Calculated properties

Al₆CoRh₂Ru₃ (Cmmm), V_Al⁰ defect (14-fold site), 36-atom supercell, referenced to the pure elements by r²SCAN → E_f 4.4 eV
As₂CaFeNi, slab model of the (100) surface, t ≈ 8 Å, outermost As atoms replaced with P by GGA-PBEsol → magnetic moment per atom 0.2 Bohr magnetons per atom